Simulation summary

1. junction between InAs0.0625P0.9375 and MgSe grown on InP(110): HSE06 + spin-orbit coupling (remark: this method failed a lab check: barrier for electrons) conduction-band offset (MgSe minus InAs0.0625P0.9375) 0.785 eV
2. NaNbO3/KSbO3 on LSAT(001): a dielectric-dependent hybrid + spin-orbit coupling (remark: this method failed a lab check: barrier for electrons) conduction-band offset (KSbO3 minus NaNbO3) -1.994 eV